Formula & Case & Theory & Calculated smallest direct gap [eV] \\
\hline
calcium dioxide (CaO$_{2}$) & thin (001)-oriented layer, thickness ~14 Å, Ba replacing the outermost Ca atoms & HSE06 & 2.200 \\